With transition-state theory on r2SCAN+rVV10, we obtain for the reaction C2H6ClSi* → CH3* + CH3ClSi* at a full inhibitor layer of dichlorodimethylsilane (bound by SiMe2Cl2 → SiC2H6Cl* + Cl*; 1.7 per nm²) on bare TiN(100) surface (1.78 nm² supercell) (remark: this method missed its lab check on layers' densities and losses; the products may lie far above their lowest places; with estimated vibrations) a log10(k_rev/s⁻¹) at 250 °C of 8.9.